Computed values

ωB97X-D3(BJ) gives gaseous OsF6 (name: osmium hexafluoride) a zero-point vibrational energy of 0.348 eV and a highest harmonic frequency of 766 cm⁻¹.